regular Si-O bond near the interface of SiO2 on the polar faces of GaN, 1.3 Å into the amorphous SiO2 from interface 1, the Ga face, (0001), of GaN against SiO2, total charge 0, reaction: Si-O + H2O → Si-OH + H-O | RPBE + transition-state theory with a kT/h prefactor (remark: one path at one site in one model; an end point may not be fully relaxed; more than one step, with one saddle converged; the products have a lower arrangement; not checked against measurements) | zero-point-corrected log10 of the reverse reaction rate in s⁻¹ at 125 °C -12.4 | zero-point-corrected log10 of the reverse reaction rate in s⁻¹ at 400 °C -1.8
amorphous Al₂O₃ with 7.2 OH per 100 Å² of surface, reaction PH2(tBu) → PH(tBu)* + H* (PH2(tBu) = (tert-butyl)phosphine), 1.11 nm² supercell, gas pressure 10 Pa | transition-state theory on ωB97M-V//r²SCAN+rVV10 (remark: r2SCAN+rVV10 missed its lab check on sticking probabilities; one patch of a glass that a learned potential made; the slab has a lower form; with estimated vibrations) | log10 of the first-order rate constant for reaction of the adsorbed species, in s⁻¹, at 250 °C -11.5